YSc5N6 in Cmmm | DFT-PBEsol | density of states within about 0.4 eV of the Fermi level 0.046 states/eV per atom
cubic NbRu2Al in Fm-3m, neutral Al-on-Ru antisite, 32-atom cell, from the pure elements | DFT-PBE | defect formation energy 1.45 eV